DFT results

Crystal & Method & Work of separation [J/m²] & Shortest distance across [Å] & Interface dipole [eV] \\
\hline
rhombohedral NiCl$_2$(0001)/hexagonal MoSe$_2$(0001) & r²SCAN+rVV10 & 0.312 & 3.80 & -0.0678 \\